DFT results

| Compound | System | Theory | Remark | Result |
|---|---|---|---|---|
| CH$_3$OH* → CH$_3$* + OH* on C$_6$H$_6$-precovered Mo(321) (1.2 C$_6$H$_6$/nm²) | 1.67 nm² cell | harmonic transition-state theory on rev-vdW-DF2 | this method missed its lab check on clean surfaces' barriers | log10 of the forward rate constant in s⁻¹ (200 °C) 6.4; log10 of the forward rate constant in s⁻¹ (300 °C) 7.7; log10 of the forward rate constant in s⁻¹ (400 °C) 8.7; log10 of the backward rate constant in s⁻¹ (300 °C, per site at unit coverages) -12.7 |
| reaction Ir(acac)3* → Ir(CH$_3$C(O)CC(CH$_3$)O)(acac)2* + H* on Ir(111) predosed with 3.7 CO per nm² | 1.61 nm² cell, acac: acetylacetonate | harmonic transition-state theory on optB88-vdW//rev-vdW-DF2 | the same calculation in rev-vdW-DF2 missed its lab check on clean surfaces' barriers; may be too fast, as any rise to the separated fragments isn't counted | log10 of the forward rate constant in s⁻¹ (200 °C) 7.5; log10 of the forward rate constant in s⁻¹ (300 °C) 8.5; log10 of the forward rate constant in s⁻¹ (400 °C) 9.3 |
| NH$_3$* → NH$_2$* + H* on Ru(0001) already carrying 6.9 × 10¹⁴ CH$_3$/cm² | 1.02 nm² cell | harmonic transition-state theory on RPBE//rev-vdW-DF2 | - | log10 of the forward rate constant in s⁻¹ (200 °C) 2.6; log10 of the forward rate constant in s⁻¹ (300 °C) 4.5; log10 of the forward rate constant in s⁻¹ (400 °C) 5.8; log10 of the backward rate constant in s⁻¹ (300 °C, per site at unit coverages) 7.4; log10 of the reaction probability per collision from the gas (300 °C, if the layer doesn't block it) -11.0 |
| the reaction Rh(C2H4)2(acac)* → Rh(C2H4)2* + acac* on Rh(111) precovered with 10.2 H per nm² | 1.57 nm² cell, acac: acetylacetonate | harmonic transition-state theory on rev-vdW-DF2 | this method missed its lab check on clean surfaces' barriers; may be too fast, as any rise to the separated fragments isn't counted | log10 of the forward rate constant in s⁻¹ (200 °C) 8.7; log10 of the forward rate constant in s⁻¹ (300 °C) 9.5; log10 of the forward rate constant in s⁻¹ (400 °C) 10.2 |
| the reaction CH3CHCH2* → CH3CHCH* + H* on Al/Cu-terminated θ-CuAl2(101) | - | harmonic transition-state theory on r2SCAN+rVV10//rev-vdW-DF2 | the same calculation in rev-vdW-DF2 missed its lab check on barriers | log10 of the forward rate constant in s⁻¹ (200 °C) 4.9; log10 of the forward rate constant in s⁻¹ (300 °C) 6.4; log10 of the forward rate constant in s⁻¹ (400 °C) 7.4; log10 of the backward rate constant in s⁻¹ (300 °C, per site at unit coverages) 1.1; log10 of the reaction probability per collision from the gas (300 °C) -6.9 |
| the reaction Al(N(CH3)2)(Me-amd)* → Al(N(CH3)2)* + Me-amd* on Al-terminated Ni2Al3(10-11) | Me-amd: N,N'-dimethylacetamidinate | harmonic transition-state theory on rev-vdW-DF2 | this method missed its lab check on barriers | log10 of the forward rate constant in s⁻¹ (200 °C) 5.5; log10 of the forward rate constant in s⁻¹ (300 °C) 7.0; log10 of the forward rate constant in s⁻¹ (400 °C) 8.0; log10 of the backward rate constant in s⁻¹ (300 °C, per site at unit coverages) 5.1 |
| reaction Mo(N(CH3)2)4* + H* → Mo(N(CH3)2)3* + HN(CH3)2* on Si-terminated tetragonal MoSi2(112) precovered with 4.8 H per nm² | 1.65 nm² cell | harmonic transition-state theory on r2SCAN+rVV10//rev-vdW-DF2 | the same calculation in rev-vdW-DF2 missed its lab check on clean surfaces' barriers; the barrier may be too low, as DFT didn't follow the whole path; DFT didn't follow the whole path; may be too fast, as any rise to the separated fragments isn't counted | log10 of the forward rate constant in s⁻¹ (200 °C, per site at unit coverages) -2.4; log10 of the forward rate constant in s⁻¹ (300 °C, per site at unit coverages) 0.3; log10 of the forward rate constant in s⁻¹ (400 °C, per site at unit coverages) 2.2 |